DFT results

formula	space group	case	experiment	functional	ionization energy [eV]
In3Ga3Sb2As4	Cm	(010) surface, 6.4 Å film	-	r²SCAN	4.76
K2MgCl4	I4/mmm	(100) surface, 7.4 Å film	-	GGA-PBEsol	6.04
rhombohedral CdSrF4(11-20) surface	R-3m, no. 166	5.9 Å film	-	DFT-LDA	6.55
zinc-blende AlP	F-43m	(110) surface, 5.8 Å film	-	MS2	5.79
CdTeMoO6	P-421m	sheet, 2 layers	-	PBE+D3(BJ)	8.04
rutile GeO2(110) surface	P42/mnm, no. 136	15.6 Å film	-	r²SCAN	8.15
monoclinic SnSiO4(100) surface	P21, no. 4	13.9 Å film	-	GGA-PBE	8.08
orthorhombic Ge2N2O(110) surface	Cmc21, no. 36	14.8 Å film	-	DFT-LDA	6.72
trigonal ZnMgSe2(11-20) surface	P3m1, no. 156	6.1 Å film	-	GGA-PBEsol	5.97
rhombohedral ZnScInO4(11-20) surface	R3m, no. 160	5.1 Å film	-	GGA-PBE	5.10
tetragonal SnGeO4(110) surface	I41md, no. 109	7.0 Å film	-	GGA-PBE	7.99
wurtzite AlSb	P63mc	(11-20) surface, 8.7 Å film	AlSb (phase not stated): ionisation energy = 5.22 eV (photothreshold)	RPBE	4.97
Ca4P2O	I4/mmm	(100) surface, 9.0 Å film	-	r2SCAN+rVV10	3.06
monoclinic AlIn2PAs2(010) surface	Cm, no. 8	6.2 Å film	-	DFT-LDA	5.37
zinc-blende AlN(110) surface	-	18.6 Å film	AlN (P63mc): ionisation energy = 9.5 eV (air-exposed epitaxial film, unchanged after sputter and anneal, synchrotron ARUPS)	r²SCAN	5.89
monoclinic Ge2SeTe(010) surface	Cm, no. 8	6.1 Å film	-	HSE06@PBE	5.31